1. SbNO in P2₁/c, #14: PBEsol average of the 7 shortest interatomic distances from the Sb site 2.226 Å